* α-cristobalite SiO2(101) with 4.9 single silanols per nm², C atom (in C4H12NO3Si; bonded to 3 H and N) of the adsorbed product of the step O-SiMe2(NMe2)* + O3 → O-SiMe2(NMeCH2-OOOH)* (earlier: SiMe2(NMe2)2 binds at O-H and loses NMe2 as HNMe2), coverage 0.61 per nm²: HSE06 ΔSCF on r2SCAN+rVV10 geometries (remark: not checked against measurements; the product may have lower forms) C 1s XPS chemical shift vs. C bonded to 3 H and one N in gas-phase BDMADMS 0.55 eV
* O-precovered Ru(0001) (0.25 ML, hcp sites, 2×2), C atom (bonded to H, O and C, and to Ru of the surface) of intact adsorbed butanal, surface concentration Γ = 0.99 nm⁻²: PBEsol ΔSCF on r2SCAN+rVV10 geometries (remark: not checked against measurements) core-level C 1s binding-energy shift (relative to C bonded to H, O and C in gaseous butanal, after adding the adsorbate-free surface's work function) -3.60 eV